Computed values

With r2SCAN+rVV10, we obtain for monoclinic HgCe2K3S6 (space group C2/m, No. 12) a volume of 26.7 Å³/atom.